Computed values

* Na4HgBi2 (R-3m, No. 166): HSE06 computed band gap Eg 0.53 eV
* Rb2CdNiF6 (Fm-3m): HSE06 computed band gap Eg 5.46 eV
* Ca2Hf3O8 (C2/m, No. 12): HSE06 computed band gap Eg 5.82 eV
* Cs3NdSm2Te6 (C2/m, No. 12): HSE06 (remark: 4f levels left out) computed band gap Eg 1.87 eV
* Cs3KIn2Cl6 (C2/m, No. 12): HSE06 computed band gap Eg 3.85 eV
* Ti5Ru4Rh (P4/mmm, No. 123): r²SCAN computed band gap Eg 0.00 eV
* C14H18N6 (P-1, No. 2): r2SCAN+rVV10 computed band gap Eg 3.96 eV
* Hf6Zr2N (Fm-3m, No. 225): r²SCAN computed band gap Eg 0.00 eV
* Tl2InPuS4 (P2/m, No. 10): HSE06 computed band gap Eg 0.69 eV
* Sr4Bi2S (I4/mmm, No. 139): HSE06 computed band gap Eg 0.88 eV
* SrZnF4 (P21/c): HSE06 computed band gap Eg 6.96 eV
* Cu2HfCl6 (C2/c): r2SCAN+rVV10 computed band gap Eg 1.94 eV
* AcNb6Cl18 (R-3, No. 148): HSE06 computed band gap Eg 0.67 eV
* YZr5 (Amm2, No. 38): r²SCAN computed band gap Eg 0.00 eV
* Ag(C6H6N4)(PF6) (P-1, No. 2): HSE06 computed band gap Eg 4.59 eV
* ScHf2TaC4 (P2/m): r²SCAN computed band gap Eg 0.00 eV